Computed values

A (001) slab of ZrNb in #11 (11.3 Å thick) was studied in SevenNet-l3i5 (machine-learned potential), where its γ$_{surf}$ equals 1.52 J/m².

A (110) slab of TaWMo in #107 (6.7 Å thick) was studied in GGA-PBEsol, where its γ$_{surf}$ equals 3.36 J/m².

Within GGA-PBEsol, a (11$\bar{2}$0) slab of CuGaSSe in #156 (5.8 Å thick) is found to have a γ$_{surf}$ of 0.29 J/m².

Within GGA-PBEsol, a (100) slab of SrCuMnAs$_2$ in #119 (6.0 Å thick) is found to have a γ$_{surf}$ of 1.15 J/m².

Within PET-MAD-S 1.6 (machine-learned potential), a (111) slab of bcc tantalum metal (22.0 Å thick) is found to have a γ$_{surf}$ of 2.98 J/m². Measurements on Ta (bcc, Im-3m) find a mean surface energy of 2.8 J/m².

A (11$\bar{2}$0) slab of wurtzite aluminum arsenide in #186 (12.0 Å thick) was studied in GGA-PBE (remark: doubtful: it includes the strain energy of another functional's geometry), where its γ$_{surf}$ equals 0.64 J/m².

Within GGA-PBEsol, the (11-20) surface of Li4Ag2PbBi in R3m (9.4 Å film) is found to have a γ$_{surf}$ of 0.61 J/m².

Within SCC-DFTB (tight binding), a (0001) slab of 4H hexagonal elemental silver (7.0 Å thick) is found to have a γ$_{surf}$ of 1.10 J/m². Experimentally, Ag (Fm-3m) has a mean surface energy of 1.14 J/m² (crystal-vapour).

A (11$\bar{2}$0) slab of AuGaTe$_2$ in #156 (4.4 Å thick) was studied in GGA-PBEsol (remark: doubtful: it includes the strain energy of another functional's geometry), where its γ$_{surf}$ equals 0.14 J/m².

A (11$\bar{2}$0) slab of GaAl$_3$N$_4$ in #166 (4.4 Å thick) was studied in SevenNet-0 (machine-learned potential), where its γ$_{surf}$ equals 2.98 J/m².

A (001) slab of aluminium tantalate in #13 (9.8 Å thick) was studied in CHGNet 0.3.0 (machine-learned potential), where its γ$_{surf}$ equals 1.06 J/m².

Within r2SCAN meta-GGA, a (11$\bar{2}$0) slab of ZrVC$_2$ in #166 (7.8 Å thick) is found to have a γ$_{surf}$ of 2.88 J/m².

Within DFT-LDA, a (11$\bar{2}$0) slab of Ga$_4$AlP$_5$ in #160 (5.7 Å thick) is found to have a γ$_{surf}$ of 1.07 J/m².

The (100) surface of TiW3 in C2/m (13.4 Å film) was studied in PET-OMAD-S (machine-learned potential), where its γ$_{surf}$ equals 3.16 J/m².

Within DFT-LDA, the (100) surface of rutile VO2 in P42/mnm (4.6 Å film) (remark: doubtful: it includes the strain energy of another functional's geometry) is found to have a γ$_{surf}$ of 1.19 J/m².

The (110) surface of NbTe4 in P4/mcc (9.2 Å film) was studied in GGA-PBEsol, where its γ$_{surf}$ equals 0.22 J/m².

Within WC, a (10$\bar{1}$0) slab of Na$_3$LiI$_4$ in #166 (3.9 Å thick) (remark: doubtful: it includes the strain energy of another functional's geometry) is found to have a γ$_{surf}$ of 0.24 J/m².

A (100) slab of MnP-type chromium monophosphide (5.3 Å thick) was studied in GGA-PBE (remark: doubtful: it includes the strain energy of another functional's geometry), where its γ$_{surf}$ equals 2.50 J/m².

a monoclinic ordered Ba0.5Sr0.5Rh2Ge2(010) slab in C2/m, no. 12 (6.3 Å thin film) was studied in GGA-PBE (remark: doubtful: it includes the strain energy of another functional's geometry), where its γ$_{surf}$ equals 1.15 J/m².

Within r2SCAN meta-GGA, a (11$\bar{2}$0) slab of wurtzite boron nitride (8.9 Å thick) (remark: doubtful: it includes the strain energy of another functional's geometry) is found to have a γ$_{surf}$ of 2.40 J/m².

Within r2SCAN+D3(BJ)+SOC, a (111) slab of palladium ditelluride in #205 (11.4 Å thick) (remark: doubtful: it includes the strain energy of another functional's geometry) is found to have a γ$_{surf}$ of 0.72 J/m².

The (110) surface of AuIn2 in Fm-3m (4.6 Å film) was studied in r2SCAN meta-GGA, where its γ$_{surf}$ equals 0.64 J/m².

A (11$\bar{2}$0) slab of CoCuAl in #156 (4.0 Å thick) was studied in EAM (force field), where its γ$_{surf}$ equals 1.70 J/m².

A (11$\bar{2}$0) slab of Ni$_2$Al$_5$ in #166 (4.3 Å thick) was studied in r2SCAN meta-GGA (remark: doubtful: it includes the strain energy of another functional's geometry), where its γ$_{surf}$ equals 1.52 J/m².

A (100) slab of hafnium titanate in #12 (10.1 Å thick) was studied in RPBE (remark: doubtful: it includes the strain energy of another functional's geometry), where its γ$_{surf}$ equals 0.75 J/m².

A (11$\bar{2}$0) slab of InGaSb$_2$ in #156 (8.9 Å thick) was studied in GGA-PBEsol, where its γ$_{surf}$ equals 0.40 J/m².

Within SevenNet-0 (machine-learned potential), a (100) slab of GeTiO$_4$ in #65 (9.7 Å thick) is found to have a γ$_{surf}$ of 0.60 J/m².

Within r2SCAN meta-GGA, a (100) slab of ramsdellite manganese dioxide in #62 (4.5 Å thick) (remark: not the ground state; doubtful: it includes the strain energy of another functional's geometry) is found to have a γ$_{surf}$ of 1.19 J/m².

A (010) slab of In$_3$Ga$_2$As$_5$ in #8 (6.4 Å thick) was studied in GGA-PBE, where its γ$_{surf}$ equals 0.50 J/m².

The (10-10) surface of wurtzite GaP in P63mc (6.6 Å film) was studied in r2SCAN+D3(BJ) (remark: doubtful: it includes the strain energy of another functional's geometry), where its γ$_{surf}$ equals 0.91 J/m². Experimentally, GaP (F-43m) has a surface energy of 2.6 J/m² (single crystal, (100) face, indentation bend fracture).

A (110) slab of MoCrAl in #107 (11.0 Å thick) was studied in PW91 (remark: doubtful: it includes the strain energy of another functional's geometry), where its γ$_{surf}$ equals 2.22 J/m².

Within r2SCAN+D3(BJ), the (100) surface of Zr2SiGe in Pmn21 (5.7 Å film) is found to have a γ$_{surf}$ of 1.98 J/m².